Computed values

Q: What does DFT-r2SCAN give for tetragonal Hf0.5Zr0.5O2 (P42/nmc) whose cation sites are 12.5% Y and 6.25% Ti and whose O sites are 3.12% vacant for charge compensation (zero stress, one Hf13Zr13Y4Ti2O62 special quasirandom structure (SQS)) (remark: not checked against measurements; the tetragonal cell is distorted, and is tetragonal only on average)?
A: The shortest axis of the pseudocubic unit cell is 5.108 Å, the pseudocubic lattice parameter b_pc, with a_pc ≤ b_pc ≤ c_pc is 5.123 Å and the max(a_pc, b_pc, c_pc) is 5.200 Å.

Q: What does B2GP-PLYP-D3(BJ)//ωB97X-D3(BJ) give for gaseous RhOCl (name: chlorooxorhodium) (remark: the singlet is spin-contaminated, so the true gap is probably about twice this)?
A: The electronic energy difference (singlet minus triplet) is 0.42 eV.

Task: estimate the r²SCAN+rVV10 result for HfCp(NMe2)3 adsorbed on hydroxylated anatase TiO2(001), with 4.7 terminal OH per nm² (coverage 0.78 per nm², reacted: HfC11H24N3 (with H from the surface, on O)) (remark: not checked against measurements; the real surface's reconstruction is left out; other products may be lower).
Answer: adsorption energy of the reacted state relative to the gas-phase molecule (negative if exothermic) -1.87 eV

Q: What does B2GP-PLYP-D3(BJ)//ωB97X-D3(BJ) give for the gas-phase dissociation CHF2O → HCOF + F (parent molecule: difluoromethoxy radical) (remark: not checked against measurements)?
A: The bond dissociation energy D_0 is 1.01 eV.

Q: What does transition-state theory on r²SCAN+rVV10 give for a single copper adatom on one pseudomorphic layer of Cu on Ru(0001) (remark: not checked against measurements; the added element's arrangement is assumed; only a scale, as the barrier is under 3 kT)?
A: The hopping rate per path in the easiest direction at 100 °C is 1.6e+11 s⁻¹, the hopping rate per path in the easiest direction at 250 °C is 3.4e+11 s⁻¹ and the hopping rate per path in the easiest direction at 400 °C is 5.1e+11 s⁻¹.

Task: estimate the LAK on r²SCAN geometries result for a Ga atom (neighbours O at 1.84, 1.86, 1.88 and 1.88 Å; nearest metal Ga at 3.08 Å; 4.24 Å from the defect) at an O vacancy (charge +1; the missing O was bonded to 3 Ga and 1 Zn; nearest metals Ga at 1.7 Å, Ga at 2.1 Å, Ga at 2.1 Å, Zn at 2.7 Å and Ga at 3.5 Å) in Ga-Zn-O in the amorphous phase (Ga:Zn at. ratio 5:1) (remark: a learned potential made the glass; this form is never the stable one in HSE06).
Answer: atomic s spin population ρ_s in the PAW sphere 0.003 electrons, spin-up minus spin-down p occupancy of the atom's PAW sphere 0.003 electrons and net spin of d character in the atom's projector augmented-wave sphere 0.001 electrons

Task: estimate the r²SCAN + Boltzmann transport with a constant mean free path result for AlB2-type CaGa2 (P6/mmm) (r2SCAN structure) (remark: this method missed its lab check; the lattice has imaginary phonons at 295 K in one or more functionals; a component's sign depends on the scattering that is assumed).
Answer: initial slope dρ_H/dB of the ordinary Hall resistivity for B ∥ a at 295 K (negative if electron-like) 0.080 ×10⁻¹⁰ m³/C, ordinary Hall coefficient R_0 in the low-field limit (T = 295 K, H ∥ c, negative for electrons) 8.56 ×10⁻¹⁰ m³/C and ordinary Hall effect (OHE) coefficient averaged over orientations at 295 K (weak field, negative for electrons) 2.91 ×10⁻¹⁰ m³/C

Q: What does r²SCAN ΔSCF on r²SCAN+rVV10 geometries give for the bare (110) face of InAs (remark: its calibration, in a metal, may not carry over)?
A: The binding energy E_b of the 3d5/2 level of interior indium approximately 5 Å deep (with respect to the vacuum level, aligned to one measured peak) is 449.02 eV and the binding energy E_b of the 3d5/2 level of interior arsenic approximately 5 Å deep (with respect to the vacuum level, aligned to one measured peak) is 45.34 eV.

Task: estimate the r²SCAN+rVV10 result for AlMe2(OiPr) adsorbed on a free monolayer of h-BN (undissociated, 0.74 molecules/nm²).
Answer: net QTAIM charge of the adsorbate 0.04 e and adsorption-induced vacuum level shift -0.28 eV

Q: What does B2GP-PLYP-D3(BJ)//ωB97X-D3(BJ) give for the gas-phase dissociative electron attachment e⁻ + H2NO → NH2 + O⁻ (remark: not checked against measurements)?
A: The thermochemical threshold E_th(0 K) is 2.33 eV.

Task: estimate the HSE06-D3(BJ)//r²SCAN+rVV10 result for the reaction SiHCl3(g) → SiHCl2* + Cl* (dissociative adsorption) at the two atoms of one dimer (bare Si and bare Si) on Si(001)-2×1 with H background coverage around the reaction site and one As atom just beneath that site (2.36 nm² simulation cell) (remark: not checked against measurements).
Answer: precursor-state adsorption energy before reaction (negative = bound) -0.57 eV and energy of reaction, from isolated reactants to product -1.74 eV

Task: estimate the DFT-HSE06 result for N at the O position in alpha-quartz germania (P3121) (charge +1, spin 1, about C1 symmetry, nucleus: Ge with 3 O at 1.71 to 1.72 Å and 1 N at 1.95 Å, 1.95 Å from the atom with the most spin) (remark: a lower, rearranged state exists).
Answer: nuclear quadrupole coupling constant C_Q of ⁷³Ge -62.8 MHz, EFG asymmetry (V_xx − V_yy)/V_zz 0.19, atomic spin population (Voronoi partitioning) -0.005 electrons, s contribution to the site's PAW-sphere spin magnetisation -0.006 electrons, site-projected net spin of p character (PAW sphere) -0.017 electrons and d contribution to the site's PAW-sphere spin magnetisation 0.005 electrons

Q: What does ωB97M-V//ωB97X-D3(BJ) give for the gas-phase dissociation Nb(OEt)5 → Nb(OEt)4 + OEt (remark: not checked against measurements; a structure keeps a stray imaginary mode)?
A: The bond dissociation energy D_0 is 3.76 eV.

Q: What does ωB97M-V//ωB97X-D3(BJ) give for gaseous Ru(C2Me2)(CO)3⁺ (cation of: (2-butyne)tricarbonylruthenium)?
A: The spin multiplicity of the ground state is 2.

Q: What does unimolecular rate theory on CCSD(T)//PBE0-D3(BJ) give for gaseous CH3CHCO (10 Pa in a N2 background of 100 Pa) (remark: the same calculation in ωB97M-V missed its lab check on main-group rates; faster routes may be missing; the fastest channel needs a change of spin, so may be far slower)?
A: The log10 of the upper limit to the total single-step unimolecular decomposition rate in s⁻¹ at 100 °C is -24.1, the log10 of the upper limit to the total single-step unimolecular decomposition rate in s⁻¹ at 200 °C is -15.6, the log10 of the upper limit to the total single-step unimolecular decomposition rate in s⁻¹ at 300 °C is -10.2, the log10 of the upper limit to the total single-step unimolecular decomposition rate in s⁻¹ at 400 °C is -6.5 and the T at which k_uni,max = 0.01 s⁻¹ (upper bound, all one-step unimolecular decomposition channels) is 595 °C.

Q: What does DFT-r2SCAN give for wurtzite Al0.67Sc0.33N with Y on 16.7% of the cation sites (stress-free, one quasi-random Al24Sc16Y8N48 cell)?
A: The clamped static relative permittivity perpendicular to the c axis is 10.68 and the clamped static relative permittivity along the c axis is 15.66.

Q: What does LAK on r²SCAN geometries give for an O atom (of a hydroxyl; neighbours Ga at 2.12 Å (which has 5 O), In at 2.23 Å (5 O), In at 2.25 Å (5 O); H at 0.989 Å; 0.99 Å from the defect) at interstitial H (charge +1; as a hydroxyl; nearest metals In at 2.4 Å, Ga at 2.6 Å, In at 2.7 Å, In at 2.9 Å and Ga at 3.2 Å) in amorphous In-Ga oxide (In:Ga = 3:1) (remark: such values missed their lab check; a learned potential made the glass)?
A: The ¹⁷O quadrupolar coupling constant C_Q is -4.54 MHz and the electric-field-gradient (EFG) asymmetry η is 0.38.

Q: What does DFT-r2SCAN give for In3Te4 (R-3m) (relaxed using the r2SCAN functional) (remark: without dispersion, so weakly bound layers or chains may lie too far apart)?
A: The average carrier speed at the Fermi level is 8.34 ×10⁵ m/s.

Task: estimate the ωB97M-V//ωB97X-D3(BJ) result for gaseous GaCl2(OH) (name: dichloro(hydroxo)gallium).
Answer: Cl 3p component of the MO emptied upon vertical ionization 98 % and rms radius of the orbital vacated by ionization without geometry relaxation 2.1 Å

Q: What does ωB97X-D3(BJ) give for gaseous Ru(CO)4(OH2) (name: aquatetracarbonylruthenium)?
A: The minimum center–ligand bond length r(Ru–C) is 1.849 Å, the longest Ru(center)–C(ligand) distance is 1.953 Å, the distance between the central Ru atom and a coordinating O atom is 2.251 Å, the smallest angle between two Ru–C bonds at the same Ru atom is 90 degrees, the widest C–Ru–C angle is 122 degrees and the smallest C–Ru–O valence angle is 90 degrees.

Task: estimate the DFT-r2SCAN result for a Ni self-interstitial in nickel monosilicide (Pnma) (remark: not checked against measurements).
Answer: activation volume for migration along the a axis 3.1 Å^3, Vineyard attempt frequency along a 64 THz and absolute value of the saddle-point imaginary phonon frequency for diffusion along a 4.1 THz

Q: What does r²SCAN+rVV10 give for an isolated slab with 8 metal-atom layers built from bulk P42/nmc HfO2 in the (100) orientation (clean slab, indexed to a 3.6 × 3.6 × 5.2 Å bulk cell) (remark: not checked against measurements; the film left that phase as it relaxed, and what it became depends on the search)?
A: The surface excess energy per unit area relative to the parent crystal, averaged over both sides is 1.642 J m⁻², the relative energy with the bulk monoclinic (P21/c) phase set to zero is 598.8 meV per cation and the absolute vacuum-level difference between the two surfaces is 0.00 eV.

Q: What does B2GP-PLYP-D3(BJ)//ωB97X-D3(BJ) give for the electron-attachment-induced cleavage of vapor-phase SiF(NH2)2 into neutral Si(NH2)2 and the atomic fluorine anion (remark: not checked against measurements)?
A: The thermochemical threshold E_th(0 K) is 1.20 eV.

Q: What does DFT-HSE06 give for Hf migration by the vacancy mechanism in wurtzite GaN (P63mc) (path: the lowest for long-range travel within one plane, on Ga's site, paired with a vacancy of Ga, charge -2) (remark: not checked against measurements)?
A: The migration barrier is 2.60 eV.

Q: What does DFT-r2SCAN give for interstitial carbon at a coherent (112) twin boundary in molybdenum (Im-3m) (remark: not checked against measurements; may not be converged with the cell's size)?
A: The segregation energy at the lowest-energy site in the fault (negative = bound) is -1.306 eV.

Task: estimate the LAK on r²SCAN geometries result for GaAs:Te (F-43m, [Te] = 1.4×10²¹ cm⁻³, 6.25% of the As sublattice) (neutral dopants arranged periodically, fixed undoped r2SCAN cell, without spin-orbit interaction) (remark: the same calculation in HSE06 missed its lab check; the sampled k-points may miss some valleys).
Answer: optical gap widening in a charged cell of the undoped host with as many extra electrons and a uniform positive background 0.743 eV, optical effective mass m*_opt of the dopant-free host with as many extra electrons and a uniform neutralizing background 0.248 m₀ and intraband plasma frequency of the pure host at equal electron doping with a homogeneous neutralizing background 2.76 eV

Task: estimate the PBE0-D3(BJ) on r²SCAN+rVV10 geometries result for the reaction Si-O + NH3 → Si-NH2 + H-O of one molecule with one Si-O bond in borophosphosilicate glass (Si28B6P4O75, B:P:Si = 3:2:14) (for one representative 1.64 Å Si–O bond, attacked Si coordinated by 4 O, leaving O by 2 Si, Si–O–Si angle 128°) (remark: the same calculation in r2SCAN+rVV10 missed its lab check on reaction energies; the glass is a bond-switching model).
Answer: ΔE_rxn (vs. free molecule + empty glass, negative = favourable) 0.75 eV

Task: estimate the PBE0-D3(BJ)//ωB97X-D3(BJ) result for the gas-phase ion-pair formation e⁻ + Ta(NtBu)(NMe2)3 → Ta(NtBu)(NMe2)2⁺ + NMe2⁻ + e⁻ (remark: not checked against measurements).
Answer: thermochemical threshold E_th(0 K) 9.30 eV

Task: estimate the DFT (LDA) result for Ga-doped rutile TiO2 with 2 Ga replacing Ti and 1 O vacancy per 8 formula units (coherent epitaxial (101) film on IrO2, most stable of the arrangements tested, P1 structure, in the ideal rutile frame) (remark: the same calculation in r2SCAN+rVV10 missed its lab check; for one orientation of the dopants; r2SCAN+rVV10 missed a lab check of how strain shifts anatase's soft mode; undoped rutile TiO2 comes out much too soft).
Answer: soft-mode frequency along the a axis 61 cm^-1, ω_soft (E ∥ b) 61 cm^-1, soft-mode wavenumber along c 141 cm^-1, soft-mode fraction of the ionic dielectric constant along a 0.20, fraction of the b-axis ionic permittivity due to the soft mode 0.17 and relative contribution of the soft mode to the lattice dielectric constant along c 0.12

Q: What does DFT-HSE06 give for a Mg–vacancy defect pair (Mg_Si–Vac_N) in β-silicon nitride (3-fold Si-coordinated N site, mean distance 1.73 Å, total magnetic moment 1 μB for q = 0 and 0 μB for q = -1) (remark: one charge is never the lowest (negative U))?
A: The (0/-) thermodynamic transition level above the valence band edge is 0.96 eV and the (0/-) thermodynamic transition level below the conduction band edge is 4.81 eV.

Q: What does harmonic transition-state theory on RPBE//rev-vdW-DF2 give for the dissociation of adsorbed AlH(CH3)Cl into adsorbed AlHCl and CH3 on the Al-terminated Al3Ti(110) surface (remark: the saddle is mainly another motion than the bond's breaking)?
A: The log10(k_f/s⁻¹) at 200 °C is 6.7, the log10(k_f/s⁻¹) at 300 °C is 7.8, the log10(k_f/s⁻¹) at 400 °C is 8.6, the base-10 logarithm of the per-site reverse rate constant in s⁻¹ at 300 °C and unit coverages is 10.0 and the log10 of the reactive sticking probability at 300 °C is -0.4.

Task: estimate the PBE0-D3(BJ)//ωB97X-D3(BJ) result for the gas-phase dissociative ionization e⁻ + GeCl3(OCH2CF3) → GeCl3 + OCH2CF3⁺ (rearranged) + 2 e⁻ (remark: not checked against measurements).
Answer: thermochemical threshold E_th(0 K) 11.36 eV